tetragonal TiFeGe₂ (space group P4/nmm)
functional: r²SCAN
AFM–PM transition temperature T_N: 780 K
mean-field ordering temperature: 1650 K
magnon energy bandwidth: 721 meV

trigonal EuMn₂O₃ (space group P3̄m1)
functional: r2SCAN+U
AFM–PM transition temperature T_N: 155 K
mean-field ordering temperature: 207 K
paramagnetic Curie–Weiss temperature: -92 K
magnon energy bandwidth: 23 meV
maximum spin-wave velocity: 4.1 km s⁻¹

orthorhombic NbVAs₂ (space group Pnma)
functional: r²SCAN
AFM–PM transition temperature T_N: 284 K
paramagnetic Curie–Weiss temperature: -644 K
maximum spin-wave velocity: 71 km s⁻¹

rhombohedral YCo₂NiGa₄ (space group R3̄m)
functional: r²SCAN
AFM–PM transition temperature T_N: 222 K
maximum spin-wave velocity: 86 km s⁻¹

orthorhombic LuCoSi (space group Pnma)
functional: r²SCAN
remark: The state that began with all its spins parallel has moments of quite other sizes, and lies 19 meV per spin above this order in r2SCAN, which is far less than in the model. So its spins don't follow the model, and none of these values can be relied on
AFM–PM transition temperature T_N: 131 K

tetragonal ScMnAl₅ (space group P4/mmm)
functional: r²SCAN
remark: With all its spins parallel, the crystal lies 12 meV per spin above this order in r2SCAN, which is far less than in the model. So its spins don't follow the model, and none of these values can be relied on
AFM–PM transition temperature T_N: 385 K
paramagnetic Curie–Weiss temperature: -73 K
magnon energy bandwidth: 209 meV
maximum spin-wave velocity: 43 km s⁻¹

orthorhombic Sr₂GdCu₂GaO₇ (space group Ima2)
functional: r²SCAN
AFM–PM transition temperature T_N: 221 K

monoclinic CoTaTe₂ (space group P2₁/c)
functional: r²SCAN
remark: With all its spins parallel, the crystal lies 21 meV per spin above this order in r2SCAN+rVV10, which is far less than in the model. So its spins don't follow the model, and none of these values can be relied on
AFM–PM transition temperature T_N: 160 K
paramagnetic Curie–Weiss temperature: -231 K
lowest magnon propagation speed: 18 km s⁻¹

tetragonal Sr₄Mn₃O₁₀ (space group I4/mmm)
functional: r²SCAN
AFM–PM transition temperature T_N: 116 K
mean-field ordering temperature: 240 K
paramagnetic Curie–Weiss temperature: -349 K
magnon energy bandwidth: 42 meV
maximum spin-wave velocity: 14 km s⁻¹

post-perovskite calcium ruthenium trioxide
functional: r²SCAN
AFM–PM transition temperature T_N: 133 K
mean-field ordering temperature: 316 K
paramagnetic Curie–Weiss temperature: -287 K
magnon energy bandwidth: 94 meV
maximum spin-wave velocity: 36 km s⁻¹
experimental value: Néel temperature 270 K (post-perovskite); CaRuO3 (perovskite, Pnma): Curie-Weiss temperature -138 K

FeCoGa2 (space group I4/mmm)
functional: r²SCAN
AFM–PM transition temperature T_N: 666 K
magnon energy bandwidth: 399 meV
lowest magnon propagation speed: 50 km s⁻¹

tetragonal Ni₂IrAu (space group P4/mmm)
functional: r²SCAN
AFM–PM transition temperature T_N: 304 K
maximum spin-wave velocity: 16 km s⁻¹